PET-MAD-S 1.6 (machine-learned potential) run on TiPtAu (P4/nmm) finished: c44 = 69.67 GPa, ν_VRH = 0.367
PET-MAD-S 1.6 (machine-learned potential) run on NaRhS2 (P-3m1) finished: c44 = 33.26 GPa, ν_VRH = 0.265, longitudinal wave velocity of the polycrystalline aggregate = 5.320 km/s, transverse sound velocity vt of the polycrystalline aggregate = 3.009 km/s, Debye temperature (elastic) = 381.9 K
PET-OMAD-S (machine-learned potential) run on Au3AgCu2 (P4/mmm) finished: c44 = 53.11 GPa, ν_VRH = 0.383, longitudinal wave velocity of the polycrystalline aggregate = 3.591 km/s, transverse sound velocity vt of the polycrystalline aggregate = 1.565 km/s, Debye temperature (elastic) = 213.1 K
PET-OMat-S (machine-learned potential) run on Ba2WMoO8 (I-4) finished: c44 = 23.56 GPa, ν_VRH = 0.317, longitudinal wave velocity of the polycrystalline aggregate = 3.967 km/s, transverse sound velocity vt of the polycrystalline aggregate = 2.055 km/s, Debye temperature (elastic) = 263.5 K
GGA-PBEsol run on MgHfNiZn (F-43m) finished: c44 = 75.48 GPa, direction-averaged ωp = 4.000 eV, orientationally averaged ρλ figure of merit = 14.25 10⁻¹⁶ Ω m², ν_VRH = 0.300, longitudinal wave velocity of the polycrystalline aggregate = 4.641 km/s, transverse sound velocity vt of the polycrystalline aggregate = 2.482 km/s
SevenNet-0+D3(BJ) (machine-learned potential) run on MgLu2GeO6 (R3) finished: c44 = 75.52 GPa, ν_VRH = 0.267, longitudinal wave velocity of the polycrystalline aggregate = 5.342 km/s, transverse sound velocity vt of the polycrystalline aggregate = 3.010 km/s, Debye temperature (elastic) = 445.9 K
GGA-PBEsol run on SrCaGe (F-43m) finished: c44 = 14.37 GPa, ν_VRH = 0.255, longitudinal wave velocity of the polycrystalline aggregate = 4.201 km/s, transverse sound velocity vt of the polycrystalline aggregate = 2.411 km/s, Debye temperature (elastic) = 248.3 K
PET-OMAD-S (machine-learned potential) run on hexagonal ZnSe finished: c44 = 24.68 GPa, ν_VRH = 0.303, longitudinal wave velocity of the polycrystalline aggregate = 4.383 km/s, transverse sound velocity vt of the polycrystalline aggregate = 2.328 km/s, Debye temperature (elastic) = 274.9 K; vs experiment: ZnSe (F-43m): Poisson's ratio = 0.29, longitudinal speed of sound = 4.58 km/s, transverse speed of sound = 2.46 km/s, Debye temperature = 270 K (calorimetric, T to 0 limit, from fit to heat capacity data)
GGA-PBEsol run on Fr2TlScCl6 (Fm-3m) finished: c44 = 3.46 GPa, ν_VRH = 0.342
PET-OMAD-S (machine-learned potential) run on chalcopyrite LiGaTe2 (I-42d) finished: c44 = 16.68 GPa, ν_VRH = 0.318, longitudinal wave velocity of the polycrystalline aggregate = 3.031 km/s, transverse sound velocity vt of the polycrystalline aggregate = 1.565 km/s, Debye temperature (elastic) = 169.2 K
GGA-PBEsol run on Li3PTe4 (P-43m) finished: c44 = 1.60 GPa, ν_VRH = 0.323, longitudinal wave velocity of the polycrystalline aggregate = 1.817 km/s, transverse sound velocity vt of the polycrystalline aggregate = 0.930 km/s, Debye temperature (elastic) = 92.09 K
PET-OMat-S (machine-learned potential) run on ordered ScSe0.5Te0.5 (R3m) finished: c44 = 46.67 GPa, ν_VRH = 0.270, longitudinal wave velocity of the polycrystalline aggregate = 4.717 km/s, transverse sound velocity vt of the polycrystalline aggregate = 2.648 km/s, Debye temperature (elastic) = 306.9 K
PET-MAD-S 1.6 (machine-learned potential) run on TiSi3C4 (P3m1) finished: c44 = 89.09 GPa, ν_VRH = 0.226, longitudinal wave velocity of the polycrystalline aggregate = 10.45 km/s, transverse sound velocity vt of the polycrystalline aggregate = 6.214 km/s, Debye temperature (elastic) = 920.9 K
SevenNet-0+D3(BJ) (machine-learned potential) run on HgHfI6 (R-3) finished: c44 = 4.11 GPa, ν_VRH = 0.400, longitudinal wave velocity of the polycrystalline aggregate = 2.164 km/s, transverse sound velocity vt of the polycrystalline aggregate = 0.885 km/s, Debye temperature (elastic) = 89.70 K
MACE-MPA-0 (machine-learned potential) run on In5NP2As2 (R3m) finished: c44 = 21.18 GPa, ν_VRH = 0.335, theoretical Vickers hardness (Hv, empirical model) = 3.669 GPa, longitudinal wave velocity of the polycrystalline aggregate = 4.335 km/s, transverse sound velocity vt of the polycrystalline aggregate = 2.158 km/s, Debye temperature (elastic) = 245.1 K
PET-OMAD-S (machine-learned potential) run on Sc2InAlN4 (R-3m) finished: c44 = 96.58 GPa, ν_VRH = 0.261, longitudinal wave velocity of the polycrystalline aggregate = 8.056 km/s, transverse sound velocity vt of the polycrystalline aggregate = 4.578 km/s, Debye temperature (elastic) = 685.7 K
PET-OMat-S (machine-learned potential) run on Ga3AlN3P (R3m) finished: c44 = 70.23 GPa, ν_VRH = 0.247, theoretical Vickers hardness (Hv, empirical model) = 12.12 GPa, longitudinal wave velocity of the polycrystalline aggregate = 7.106 km/s, transverse sound velocity vt of the polycrystalline aggregate = 4.121 km/s, Debye temperature (elastic) = 570.8 K
PET-MAD-S 1.6 (machine-learned potential) run on NaAgF2 (P63/mmc) finished: c44 = 14.45 GPa, ν_VRH = 0.368, longitudinal wave velocity of the polycrystalline aggregate = 3.932 km/s, transverse sound velocity vt of the polycrystalline aggregate = 1.794 km/s, Debye temperature (elastic) = 255.0 K
vdW-DF-cx run on LiTiPdAl (F-43m) finished: c44 = 111.2 GPa, ν_VRH = 0.244, longitudinal wave velocity of the polycrystalline aggregate = 6.385 km/s, transverse sound velocity vt of the polycrystalline aggregate = 3.717 km/s, Debye temperature (elastic) = 504.8 K
PET-OMat-S+D3(BJ) (machine-learned potential) run on InGaAl2Sb4 (P-42m) finished: c44 = 32.84 GPa, ν_VRH = 0.284, theoretical Vickers hardness (Hv, empirical model) = 3.696 GPa, longitudinal wave velocity of the polycrystalline aggregate = 4.048 km/s, transverse sound velocity vt of the polycrystalline aggregate = 2.224 km/s, Debye temperature (elastic) = 236.4 K
MACE-MPA-0 (machine-learned potential) run on SrMgInZn (R3m) finished: c44 = 17.04 GPa, ν_VRH = 0.239, longitudinal wave velocity of the polycrystalline aggregate = 3.365 km/s, transverse sound velocity vt of the polycrystalline aggregate = 1.971 km/s, Debye temperature (elastic) = 212.8 K
PET-OMat-S (machine-learned potential) run on CdGaAsSe (R3m) finished: c44 = 22.13 GPa, ν_VRH = 0.286, longitudinal wave velocity of the polycrystalline aggregate = 3.962 km/s, transverse sound velocity vt of the polycrystalline aggregate = 2.167 km/s, Debye temperature (elastic) = 240.9 K
GGA-PBEsol run on TiNi2Si (Fm-3m) finished: c44 = 74.60 GPa, ν_VRH = 0.426
EAM (force field) run on Co4Cu5 (I4/mmm) finished: c44 = 93.17 GPa, ν_VRH = 0.303, longitudinal wave velocity of the polycrystalline aggregate = 4.909 km/s, transverse sound velocity vt of the polycrystalline aggregate = 2.608 km/s, Debye temperature (elastic) = 384.7 K
PET-OMat-S (machine-learned potential) run on CaLu2Ru (P4/mmm) finished: c44 = 19.93 GPa, ν_VRH = 0.273, longitudinal wave velocity of the polycrystalline aggregate = 3.287 km/s, transverse sound velocity vt of the polycrystalline aggregate = 1.838 km/s, Debye temperature (elastic) = 204.1 K
PET-OMat-S (machine-learned potential) run on ZnAu2Al (P63/mmc) finished: c44 = 13.88 GPa, ν_VRH = 0.400, longitudinal wave velocity of the polycrystalline aggregate = 3.483 km/s, transverse sound velocity vt of the polycrystalline aggregate = 1.421 km/s, Debye temperature (elastic) = 184.1 K
PET-OMat-S (machine-learned potential) run on VSi2C3 (P3m1) finished: c44 = 66.38 GPa, ν_VRH = 0.277, longitudinal wave velocity of the polycrystalline aggregate = 9.591 km/s, transverse sound velocity vt of the polycrystalline aggregate = 5.327 km/s, Debye temperature (elastic) = 797.2 K
PET-OMat-S (machine-learned potential) run on InGa2Al2Sb5 (I-4m2) finished: c44 = 32.97 GPa, ν_VRH = 0.258, theoretical Vickers hardness (Hv, empirical model) = 3.790 GPa, longitudinal wave velocity of the polycrystalline aggregate = 3.977 km/s, transverse sound velocity vt of the polycrystalline aggregate = 2.273 km/s, Debye temperature (elastic) = 238.5 K
SevenNet-l3i5 (machine-learned potential) run on RhCu2In (P4/mmm) finished: c44 = 55.35 GPa, ν_VRH = 0.370, longitudinal wave velocity of the polycrystalline aggregate = 4.318 km/s, transverse sound velocity vt of the polycrystalline aggregate = 1.961 km/s, Debye temperature (elastic) = 267.5 K
MACE-MPA-0 (machine-learned potential) run on CaAl2SnO6 (R3) finished: c44 = 72.11 GPa, ν_VRH = 0.274, longitudinal wave velocity of the polycrystalline aggregate = 7.512 km/s, transverse sound velocity vt of the polycrystalline aggregate = 4.195 km/s, Debye temperature (elastic) = 630.2 K
PET-MAD-S 1.6 (machine-learned potential) run on VTa2Mo (P4/mmm) finished: c44 = 59.03 GPa, ν_VRH = 0.336, longitudinal wave velocity of the polycrystalline aggregate = 4.363 km/s, transverse sound velocity vt of the polycrystalline aggregate = 2.167 km/s, Debye temperature (elastic) = 285.0 K
PET-OMAD-S (machine-learned potential) run on ordered Cd0.75Zn0.25Te (P-4m2) finished: c44 = 22.03 GPa, ν_VRH = 0.334, longitudinal wave velocity of the polycrystalline aggregate = 3.286 km/s, transverse sound velocity vt of the polycrystalline aggregate = 1.639 km/s, Debye temperature (elastic) = 171.4 K